DFT results

formula, space group, observed, method, result
Ga1 Mg3 Pt2, "Fd-3m, no. 227", -, r2SCAN, density ρ 8.53 g/cc; energy relative to competing phases 8 meV atom⁻¹; cohesion energy 3.99 eV/atom; DOS at E_F 0.36 per eV per atom
orthorhombic distrontium silicate, -, "density = 4.5 g/cm³ (orthorhombic, 298 K)", r2SCAN, density ρ 4.56 g/cc; energy relative to competing phases 6 meV atom⁻¹; cohesion energy 6.09 eV/atom
B8 Co3 Cu9 O24, "P1, no. 1", -, r2SCAN+U, density ρ 4.59 g/cc; energy relative to competing phases 53 meV atom⁻¹
Ga1 Sb2 Sm1, "C222_1, no. 20", "density = 7.467 g/cm³ (orthorhombic, single crystal, calculated from lattice parameters, X-ray)", r2SCAN+rVV10, density ρ 7.42 g/cc; energy relative to competing phases 56 meV atom⁻¹; DOS at E_F 0.20 per eV per atom
ordered NbIrGe0.5Si0.5, "P2_1/c, no. 14", -, r2SCAN, density ρ 12.22 g/cc; energy relative to competing phases 70 meV atom⁻¹; cohesion energy 6.70 eV/atom; DOS at E_F 0.20 per eV per atom
silver bismuth disulfide, "R-3m, no. 166", "AgBiS2 (matildite, P-3m1): density = 6.9 g/cm³ (measured density)", optB86b-vdW, density ρ 7.20 g/cc; energy relative to competing phases -2 meV atom⁻¹
Hf1 Mo1 Sb4, "Cm, no. 8", -, r2SCAN+rVV10, density ρ 9.24 g/cc; energy relative to competing phases -5 meV atom⁻¹; cohesion energy 4.24 eV/atom; DOS at E_F 0.08 per eV per atom
N6 W1 Zr3, "Cmc2_1, no. 36", -, r2SCAN, density ρ 7.20 g/cc; cohesion energy 6.80 eV/atom